First-principles data

Task: estimate the r²SCAN result for the (11-22) surface plane of hexagonal ZrBeB (#187).
Answer: work function 4.0 eV

Q: What does derived from HSE06, and from the study of self-trapping (r2SCAN, with the carrier's self-interaction removed), with any spin-orbit correction give for orthorhombic CsHoZnSe3 (#63) (remark: 4f levels left out)?
A: The theoretical band gap, with any spin-orbit shift, less the depth of the self-trapped hole's level is 2.17 eV.

Q: What does r²SCAN give for the point defect C_i in orthorhombic CaNbO3?
A: The binding energy of one added C atom is -2.69 eV, the volume that one added C atom takes up is 6.0 Å³ and the change of the cell's net moment with one C atom added is 0.21 μB.

Task: estimate the r²SCAN result for hexagonal Ti2Ga (#194).
Answer: largest atomic moment 1.05 μB, magnetisation 0.18 T, size of the spin polarisation at Fermi level 24 % and lead of parallel spins over the best other order 36 meV per magnetic atom

Q: What does r2SCAN+rVV10 give for cubic PaB12 (#225)?
A: The volume is 8 Å³ per atom.

Task: estimate the r²SCAN result for L21 ScNi2In.
Answer: volume 15 Å³ per atom

Q: What does r²SCAN give for tetragonal NbNi12Sn3 (#123)?
A: The formation energy is -0.2 eV per atom.

Q: What does r²SCAN give for the (011) surface plane of orthorhombic BiTa3Nb8O28F4 (#65)?
A: The surface energy is 1.4 J/m².

Task: estimate the HSE result for Y3ScO6 (R-3).
Answer: theoretical band gap 6.2 eV

Q: What does r2SCAN+rVV10 give for orthorhombic Ba2ZnP2 (#72)?
A: The magnetic moment is 0.0 μB per atom.

Q: What does r²SCAN give for the (10-10) surface plane of hexagonal NbCoRu (#194)?
A: The work function is 3.9 eV.

Q: What does r2SCAN's harmonic phonons, and in part a learned potential's expansion of a structure that it relaxed and DFT didn't give for monoclinic Ca2Si5N8 (#9)?
A: The zero-point shift of the gap, with r2SCAN's phonons is -476 meV, the shift of the gap at 300 K from the static crystal's, with r2SCAN's phonons is -566 meV and the change of the gap with temperature near 300 K, with r2SCAN's phonons is -0.542 meV/K.